* a-TiO2 slab with 4.1 surface OH per nm², reaction O-H* + Ru(EtCp)(dmpd) → O-Ru(EtCp)* + Hdmpd (Ru(EtCp)(dmpd) = (2,4-dimethylpentadienyl)(ethylcyclopentadienyl)ruthenium), in-plane cell area 1.46 nm², pressure of the gas 10 Pa: transition-state theory on r2SCAN+rVV10 (remark: this method missed its lab check on sticking probabilities; a lower path may exist; an upper limit; one patch of a glass that a learned potential made) log10 of the net rate per site in s⁻¹ at 150 °C, ignoring competing reactions 0.7, log10 of the net rate per site in s⁻¹ at 250 °C, ignoring competing reactions 2.4, log10 of the net rate per site in s⁻¹ at 350 °C, ignoring competing reactions 1.9, log10 of the net rate per site in s⁻¹ at 450 °C, ignoring competing reactions 1.4
* TiN (100), bare, reaction [CH3O]* + Mo(CO)6 → [CH3O]Mo(CO)5* + CO at a full inhibitor layer of trimethoxy(phenyl)silane (bound by SiPh(OMe)3 → SiC8H11O2* + CH3O*; 1.1 per nm²), in-plane cell area 1.78 nm², pressure of the gas 10 Pa: transition-state theory on r2SCAN+rVV10 (remark: not checked against measurements; an unconfirmed saddle; the separated products may be too high; with estimated vibrations) log10 of the net rate per site in s⁻¹ at 150 °C, ignoring competing reactions -7.7, log10 of the net rate per site in s⁻¹ at 250 °C, ignoring competing reactions -6.6, log10 of the net rate per site in s⁻¹ at 350 °C, ignoring competing reactions -5.8
* amorphous MoO3 with 4.1 OH/nm² (model of the native oxide on Mo), reaction C2H3O2* + H2O → AcOH + OH* at a full inhibitor layer of acetic acid (bound by AcOH + OH* → C2H3O2* + H2O; 4.1 per nm²), in-plane cell area 1.46 nm², pressure of the gas 10 Pa: transition-state theory on ωB97M-V//r2SCAN+rVV10 (remark: r2SCAN+rVV10 missed its lab check on layers' densities and losses; an upper limit; from a constrained structure, not a true saddle; one patch of a glass that a learned potential made; the loss may only thin the layer; with estimated vibrations) log10 of the net rate per site in s⁻¹ at 150 °C, ignoring competing reactions -0.5, log10 of the net rate per site in s⁻¹ at 250 °C, ignoring competing reactions 0.2, log10 of the net rate per site in s⁻¹ at 350 °C, ignoring competing reactions 0.7, log10 of the net rate per site in s⁻¹ at 450 °C, ignoring competing reactions 1.1
* aminated m-HfO2(001) (3.8 μ-NH2 and 3.8 μ-OH per nm²), reaction O-H* + Ru(EtCp)2 → O-Ru(EtCp)* + EtCpH (Ru(EtCp)2 = bis(ethylcyclopentadienyl)ruthenium), in-plane cell area 1.06 nm², pressure of the gas 10 Pa: transition-state theory on rev-vdW-DF2//r2SCAN+rVV10 (remark: this method missed its lab check on sticking probabilities; a higher saddle may lie on the way; crowded by its periodic images; the slab has a lower form) log10 of the net rate per site in s⁻¹ at 150 °C, ignoring competing reactions -18.6, log10 of the net rate per site in s⁻¹ at 250 °C, ignoring competing reactions -15.2, log10 of the net rate per site in s⁻¹ at 350 °C, ignoring competing reactions -12.9, log10 of the net rate per site in s⁻¹ at 450 °C, ignoring competing reactions -11.2
* amorphous Al2O3 with 7.2 F per nm², reaction Hf(OtBu)4 → Hf(OtBu)3* + OtBu* (Hf(OtBu)4 = tetrakis(tert-butoxo)hafnium), 2.22 nm² cell, gas at 10 Pa: transition-state theory on ωB97M-V//r2SCAN+rVV10 (remark: r2SCAN+rVV10 missed its lab check on sticking probabilities; a higher saddle may lie on the way; an unconfirmed saddle; includes a rearrangement of the surface; one patch of a glass that a learned potential made; the slab has a lower form; with estimated vibrations) log10 of the net rate per site in s⁻¹ at 150 °C, ignoring competing reactions 4.1, log10 of the net rate per site in s⁻¹ at 250 °C, ignoring competing reactions 4.0, log10 of the net rate per site in s⁻¹ at 350 °C, ignoring competing reactions 4.0, log10 of the net rate per site in s⁻¹ at 450 °C, ignoring competing reactions 4.0
* (101) face of α-cristobalite (SiO2) bearing 4.9 OCH3 groups per square nanometer, reaction Ru(tmm)(CO)3 → Ru(tmm)(CO)2* + CO (Ru(tmm)(CO)3 = tricarbonyl(trimethylenemethane)ruthenium), in-plane cell area 1.63 nm², pressure of the gas 10 Pa: transition-state theory on r2SCAN+rVV10 (remark: this method missed its lab check on sticking probabilities) log10 of the net rate per site in s⁻¹ at 150 °C, ignoring competing reactions -16.1, log10 of the net rate per site in s⁻¹ at 250 °C, ignoring competing reactions -13.0, log10 of the net rate per site in s⁻¹ at 350 °C, ignoring competing reactions -10.9, log10 of the net rate per site in s⁻¹ at 450 °C, ignoring competing reactions -9.4
* W(110) + (2×1)-O(3-fold hollow) at θ = 1/2, reaction Ru(EtCp)2 → C14H17Ru* + H* (by C-H scission, with the H going to the surface's O; Ru(EtCp)2 = bis(ethylcyclopentadienyl)ruthenium), in-plane cell area 1.13 nm², pressure of the gas 10 Pa: transition-state theory on optB88-vdW//r2SCAN+rVV10 (remark: r2SCAN+rVV10 missed its lab check on sticking probabilities; the product can fall back, so it assumes a further step that takes 1 s; with estimated vibrations) log10 of the net rate per site in s⁻¹ at 150 °C, ignoring competing reactions -4.8, log10 of the net rate per site in s⁻¹ at 250 °C, ignoring competing reactions -6.6, log10 of the net rate per site in s⁻¹ at 350 °C, ignoring competing reactions -7.8, log10 of the net rate per site in s⁻¹ at 450 °C, ignoring competing reactions -8.6
* amorphous Si3N4 with 4.3 NH2 and 4.3 NH per 100 Å² of surface, reaction Ru(tmm)(CO)3 → Ru(tmm)(CO)2* + CO (Ru(tmm)(CO)3 = tricarbonyl(trimethylenemethane)ruthenium) at a full inhibitor layer of pinacolborane (bound by HBpin + H* → BC6H12O2* + H2; 1.7 per nm²), in-plane cell area 1.16 nm², pressure of the gas 10 Pa: transition-state theory on optB88-vdW//r2SCAN+rVV10 (remark: not checked against measurements; a spectator ligand has slipped on or left its metal; from a constrained structure, not a true saddle; its edge-sharing tetrahedra may be unusually reactive; one patch of a glass that a learned potential made; the constraint may raise the top; the slab has a lower form; with estimated vibrations) log10 of the net rate per site in s⁻¹ at 150 °C, ignoring competing reactions -28.0, log10 of the net rate per site in s⁻¹ at 250 °C, ignoring competing reactions -22.7, log10 of the net rate per site in s⁻¹ at 350 °C, ignoring competing reactions -19.1
* bare (111) face of copper, reaction HfCl4 → HfCl3* + Cl* at a full inhibitor layer of isopropanol (bound by iPrOH → C3H7O* + ½ H2; 3.4 per nm²), less one molecule per cell,, in-plane cell area 1.48 nm², pressure of the gas 10 Pa: transition-state theory on r2SCAN+rVV10 (remark: not checked against measurements; a lower path may exist; the product can fall back, so it assumes a further step that takes 1 s; with estimated vibrations) log10 of the net rate per site in s⁻¹ at 150 °C, ignoring competing reactions -1.3, log10 of the net rate per site in s⁻¹ at 250 °C, ignoring competing reactions -3.2, log10 of the net rate per site in s⁻¹ at 350 °C, ignoring competing reactions -4.7
* bare Pt(111), reaction MoO2Cl2 → MoO2Cl* + Cl* at a full inhibitor layer of pyridine (bound by pyridine → C5H4N* + ½ H2; 4.2 per nm²), 1.67 nm² cell, gas at 10 Pa: transition-state theory on optB88-vdW//r2SCAN+rVV10 (remark: not checked against measurements; from a constrained structure, not a true saddle; the adsorbed precursor is ionized, so this holds only at about one per cell; the inhibitors move aside, over an unknown barrier; the product can fall back, so it assumes a further step that takes 1 s; the top may be a constrained point on the way into the layer; with estimated vibrations) log10 of the net rate per site in s⁻¹ at 250 °C, ignoring competing reactions -8.7, log10 of the net rate per site in s⁻¹ at 400 °C, ignoring competing reactions -9.7, log10 of the net rate per site in s⁻¹ at 550 °C, ignoring competing reactions -10.3
* rutile SnO2(110) with 4.7 nm⁻² terminal OH and 4.7 nm⁻² bridging OH, reaction Ru(tmm)(CO)3 → Ru(tmm)(CO)2* + CO (Ru(tmm)(CO)3 = tricarbonyl(trimethylenemethane)ruthenium) at a full inhibitor layer of (dimethylamino)trimethylsilane (bound by SiMe3(NMe2) + H* → SiC3H9* + C2H7N; 2.3 per nm²), in-plane cell area 1.29 nm², pressure of the gas 10 Pa: transition-state theory on rev-vdW-DF2//r2SCAN+rVV10 (remark: not checked against measurements; from a constrained structure, not a true saddle; sensitive to the slab's thickness; the final products' energy is unknown; with estimated vibrations) log10 of the net rate per site in s⁻¹ at 150 °C, ignoring competing reactions -49.7, log10 of the net rate per site in s⁻¹ at 250 °C, ignoring competing reactions -40.1, log10 of the net rate per site in s⁻¹ at 350 °C, ignoring competing reactions -33.6
* hydroxylated hexagonal La2O3(0001), with 10.0 OH per nm², reaction O-H* + Ru(EtCp)2 → O-Ru(EtCp)* + EtCpH (Ru(EtCp)2 = bis(ethylcyclopentadienyl)ruthenium) at a full inhibitor layer of aniline (bound by aniline + OH* → C6H6N* + H2O; 3.3 per nm²), 1.20 nm² cell, gas at 10 Pa: transition-state theory on ωB97M-V//r2SCAN+rVV10 (remark: not checked against measurements; from a constrained structure, not a true saddle; the final products' energy is unknown; the slab has a lower form; the surface has many forms, and lower ones may exist; with estimated vibrations) log10 of the net rate per site in s⁻¹ at 150 °C, ignoring competing reactions -66.0, log10 of the net rate per site in s⁻¹ at 250 °C, ignoring competing reactions -53.7, log10 of the net rate per site in s⁻¹ at 350 °C, ignoring competing reactions -45.3
* Si0.5Ge0.5(100) carrying OH on the Si and H on the Ge of each dimer, alternately on either side of the row, reaction Ge-H* + Ru(EtCp)2 → Ge-Ru(EtCp)* + EtCpH (Ru(EtCp)2 = bis(ethylcyclopentadienyl)ruthenium), in-plane cell area 1.22 nm², pressure of the gas 10 Pa: transition-state theory on rev-vdW-DF2//r2SCAN+rVV10 (remark: this method missed its lab check on sticking probabilities; a lower path may exist; crowded by its periodic images; one random arrangement of the alloy) log10 of the net rate per site in s⁻¹ at 150 °C, ignoring competing reactions -14.4, log10 of the net rate per site in s⁻¹ at 250 °C, ignoring competing reactions -11.8, log10 of the net rate per site in s⁻¹ at 350 °C, ignoring competing reactions -10.0, log10 of the net rate per site in s⁻¹ at 450 °C, ignoring competing reactions -8.7
* bare (0001) face of ruthenium, reaction Si(OH)(OtBu)3 → C12H27O4Si* + H* (by O-H scission; Si(OH)(OtBu)3 = tris(tert-butoxy)(hydroxy)silane) at a full inhibitor layer of butanethiol (bound by BuSH → C4H9S* + ½ H2; 5.7 per nm²), in-plane cell area 1.57 nm², pressure of the gas 10 Pa: transition-state theory on r2SCAN+rVV10 (remark: not checked against measurements; a surface atom is drawn up, over an unknown barrier; from a constrained structure, not a true saddle; the final products' energy is unknown; with estimated vibrations) log10 of the net rate per site in s⁻¹ at 150 °C, ignoring competing reactions -81.9, log10 of the net rate per site in s⁻¹ at 250 °C, ignoring competing reactions -66.7, log10 of the net rate per site in s⁻¹ at 350 °C, ignoring competing reactions -56.3
* bare (110) face of molybdenum, reaction C6H13S* → C6H13* + S* at a full inhibitor layer of hexanethiol (bound by HexSH → C6H13S* + ½ H2; 5.9 per nm²), simulation cell cross-section 1.54 nm²: transition-state theory on optB88-vdW//r2SCAN+rVV10 (remark: r2SCAN+rVV10 missed its lab check on layers' densities and losses; the loss may only thin the layer; the product can fall back, so it assumes a further step that takes 1 s; the products may lie far above their lowest places; with estimated vibrations) log10 of the net rate per site in s⁻¹ at 150 °C, ignoring competing reactions -2.1, log10 of the net rate per site in s⁻¹ at 250 °C, ignoring competing reactions -1.7, log10 of the net rate per site in s⁻¹ at 350 °C, ignoring competing reactions -1.5, log10 of the net rate per site in s⁻¹ at 450 °C, ignoring competing reactions -1.3
* H/Co(0001) (θ = 1 ML, fcc hollows), reaction MoO2Cl2 → MoOCl2* + O*, in-plane cell area 0.84 nm², pressure of the gas 10 Pa: transition-state theory on optB88-vdW//r2SCAN+rVV10 (remark: r2SCAN+rVV10 missed its lab check on sticking probabilities; another reaction may be faster; from a constrained structure, not a true saddle; its electronic state is in doubt; the product can fall back, so it assumes a further step that takes 1 s; with estimated vibrations) log10 of the net rate per site in s⁻¹ at 150 °C, ignoring competing reactions -38.5, log10 of the net rate per site in s⁻¹ at 250 °C, ignoring competing reactions -33.6, log10 of the net rate per site in s⁻¹ at 350 °C, ignoring competing reactions -30.1, log10 of the net rate per site in s⁻¹ at 450 °C, ignoring competing reactions -27.6
* bare NiSi(010), in the setting Pnma, whose b is the shortest axis, reaction Ru(dmbd)(CO)3 → C9H9O3Ru* + H* (by C-H scission; Ru(dmbd)(CO)3 = tricarbonyl(2,3-dimethylbutadiene)ruthenium), 1.13 nm² cell, gas at 10 Pa: transition-state theory on rev-vdW-DF2//r2SCAN+rVV10 (remark: this method missed its lab check on sticking probabilities; a lower path may exist; a lower, reacted state exists; assumes that the H is carried off; includes a rearrangement of the surface; the slab has a lower form) log10 of the net rate per site in s⁻¹ at 150 °C, ignoring competing reactions 0.7, log10 of the net rate per site in s⁻¹ at 250 °C, ignoring competing reactions 2.4, log10 of the net rate per site in s⁻¹ at 350 °C, ignoring competing reactions 1.6, log10 of the net rate per site in s⁻¹ at 450 °C, ignoring competing reactions 0.9
* disordered RuO2 layer on Ru(0001), with 3.8 OH per nm² (a model of ruthenium's native oxide), reaction C5H7O2* + H* → Hacac at a full inhibitor layer of acetylacetone (enol) (bound by Hacac + OH* → C5H7O2* + H2O; 2.5 per nm²), 1.57 nm² cell: transition-state theory on r2SCAN+rVV10 (remark: this method missed its lab check on layers' densities and losses; a higher saddle may lie on the way; a structure isn't fully relaxed; its electronic state is in doubt; one patch of a glass that a learned potential made; other bonds change too; the loss may only thin the layer) log10 of the net rate per site in s⁻¹ at 150 °C, ignoring competing reactions -13.2, log10 of the net rate per site in s⁻¹ at 250 °C, ignoring competing reactions -7.1, log10 of the net rate per site in s⁻¹ at 350 °C, ignoring competing reactions -3.4, log10 of the net rate per site in s⁻¹ at 450 °C, ignoring competing reactions -0.9
* 2×1 reconstruction of Si(100) with one NH2 and one H coadsorbed on each dimer and NH2 at the same end of every dimer in a row, reaction N-H* + HfCp(NMe2)3 → N-Hf(C5H5)(NMe2)2* + HNMe2 (HfCp(NMe2)3 = (cyclopentadienyl)tris(dimethylamido)hafnium), in-plane cell area 1.18 nm², pressure of the gas 10 Pa: transition-state theory on HSE06-D3(BJ)//r2SCAN+rVV10 (remark: r2SCAN+rVV10 missed its lab check on sticking probabilities) log10 of the net rate per site in s⁻¹ at 150 °C, ignoring competing reactions -1.9, log10 of the net rate per site in s⁻¹ at 250 °C, ignoring competing reactions -2.5, log10 of the net rate per site in s⁻¹ at 350 °C, ignoring competing reactions -2.9, log10 of the net rate per site in s⁻¹ at 450 °C, ignoring competing reactions -3.2